First-principles data

* otherwise H-covered Si(001)-2×1, reaction GaCl3(g) → GaCl2* + Cl* (dissociative adsorption) at the two atoms of one dimer (bare Ge and bare Ge), 2.36 nm² cell: r2SCAN+rVV10 (remark: not checked against measurements) energy of the product at the best site found, relative to the separated reactants -2.17 eV
* amorphous In-Ga-Zn-O (In:Ga:Zn = 1:1:4), O atom (bonded to 1 In, 1 Ga and 1 Zn; to 1 In, 1 Ga and 2 Zn without the defect; 2.32 Å from the defect) at an O vacancy (charge +2; the missing O was bonded to 2 Ga and 1 Zn; nearest metals Zn at 2.6 Å, Ga at 3.0 Å, Zn at 3.1 Å, Ga at 3.1 Å and In at 3.1 Å): HSE06 on r2SCAN geometries (remark: such values missed their lab check; a learned potential made the glass; includes a lasting rearrangement of the glass) C_Q(¹⁷O) 4.69 MHz
* coherently strained Rh film on clean Ta-terminated θ-TaN(0001): rev-vdW-DF2 (remark: the same calculation in r2SCAN+rVV10 missed its lab check on wetting) energy per atom to add ML 1, referenced to strain-free bulk metal (negative if wetting) -1.16 eV, film growth energy per atom for monolayer 2, referenced to the relaxed bulk metal 0.74 eV, film growth energy per atom for monolayer 3, referenced to the relaxed bulk metal 0.24 eV, Δγ for the first monolayer, bulk-metal reference -2.50 J/m², E_b(1 ML) = (E_slab + N E_atom − E_ML/slab)/N 7.27 eV
* amorphous InGaZnO4, Ga atom (bonded to 4 O; to 5 O without the defect; 2.41 Å from the defect) at interstitial H (charge -1; as a hydroxyl; nearest metals Zn at 2.4 Å, Ga at 2.4 Å, Zn at 2.5 Å, In at 2.7 Å and In at 2.8 Å): LAK on r2SCAN geometries (remark: such values missed their lab check; a learned potential made the glass; metals trap two of the electrons, and in HSE06 such forms are almost never as stable as charge +1) C_Q(⁷¹Ga) -13.3 MHz